When the band of the antisymmetric Hf-Cl stretch of Cl bonded to Hf (one mode per cell) at the reacting site after the step N-H* + HfCl4 → N-HfCl3* + HCl on α-cristobalite SiO2(101) with 4.9 NH2 per nm² (1.6 nm² cell) is calculated with DFT (PBEsol) (remark: not checked against measurements; one of several forms of this termination; the product may have lower forms; less sure, as it couples to atoms that were held; rough, from few k-points), the IR band intensity per simulation cell (sum over both field directions parallel to the surface) is 69 km/mol.
We ran PBE0-D3(BJ) on the gas-phase reaction SiH3Me → SiH3 + Me and found that its length of the Si-C bond to the dissociating ligand before dissociation is 1.870 Å, its total Wiberg-Mayer bond order to the dissociating ligand is 0.95, its relaxed force constant of the bond that breaks is 289 N/m, its Bader fragment charge of the leaving ligand before dissociation is -0.68 e and its non-ZPE-corrected dissociation energy to fragments in their unrelaxed geometries is 414 kJ/mol.
We ran HSE06-D3(BJ)//r²SCAN+rVV10 on bis(cyclopentadienyl)dimethylhafnium adsorbed on a full inhibitor layer of butanethiol (bound by BuSH + OH* → C4H9S* + H2O; 3.3 per nm²) on OH-terminated amorphous HfO2 (6.7 OH nm⁻²) (1.19 nm² cell) (remark: not checked against measurements; one patch of a glass that a learned potential made) and found that its energy change on adsorption of the intact molecule (negative if bound) is -0.75 eV.
When oxygen vacancy near the a-HfO2/a-In3GaZn2O8 interface (2.5 Å into the amorphous In3GaZn2O8 from interface 1, at a site bonded to 3 In + 1 Zn) is calculated with TASK (remark: one site in one model; a metastable level in HSE06; the glass itself may hold the carrier; the same calculation in HSE06 missed its lab check), the (+1/0) charge transition level above the a-In3GaZn2O8 VBM is 1.41 eV.